First-principles data

Co₅PdPt₆ in No. 65 / r²SCAN / energy of formation: -0.1 eV per atom
CeZnGe in P63/mmc / r²SCAN / energy of formation: -0.7 eV per atom
La₂Zn₃Sn in No. 69 / r²SCAN / energy of formation: -0.6 eV per atom
Cs₃KV₂Br₉ in No. 12 / r2SCAN+U+rVV10 / energy of formation: -1.6 eV per atom